Simulation summary

PBEsol run on CdHgTe₂, slab cut parallel to the (11-20) plane, thickness ≈ 9 Å, indexed as {110} in the underlying cubic cell, Se substituted for the outermost Te finished: calculated minimum vertical band gap = 0.704 eV